Calculated properties

[PET-MAD-S 1.6 (machine-learned potential)] ordered Mg₀.₂₅Hg₀.₇₅S₀.₂₅Te₀.₇₅ (Amm2): B_0 = 40 GPa
[r²SCAN] CsY₂Br₇ (Cmmm): B_0 = 28 GPa